Calculated properties

Task: estimate the GGA-PBEsol result for Ga substituting for Al in rhombohedral AlLaO3 (R-3c) (1 in 8).
Answer: energy of substitution 3.26 eV

Task: estimate the r²SCAN result for the (10-11) surface of Co2CuSn4 (R-3m) (3.5 Å film).
Answer: surface energy 0.93 J m-2

Q: What does GAM give for ReZnF6 (11-20) (R-3) (12.9 Å film)?
A: The largest on-site spin moment is 2.429 Bohr magnetons.

Q: What does r²SCAN give for Cu3SbSe4 (Pmn21)?
A: The DOS near E_F (about ±0.4 eV) is 0.328 states/eV per atom.